First-principles data

Formula; Space group; Case; Theory; Remark; Result
tetragonal SrPd2ZnAl; I-4m2, No. 119; -; PET-OMat-S (machine-learned potential); -; compression modulus 68 GPa
rhombohedral ordered Sc0.8In0.2N; R-3m, No. 166; neutral V_Sc (site 2 of 2), calculated in a cell of 30 atoms; vdW-DF2; doubtful: the moment doesn't fit the electron count, so bands are partly filled on this k-mesh; "net spin magnetic moment per cell 1.935 μ_B; highest spin moment of any atom 0.450 μ_B"
trigonal RbHgTlCl6; P312, No. 149; neutral O_i, 27-atom supercell, elemental reference states; HSE06; doubtful: it includes the strain energy of another functional's geometry; formation energy E_f 0.9 eV
monoclinic ScNbFeGe2; C2/m, No. 12; -; PBEsol; -; heat of formation -0.6 eV per atom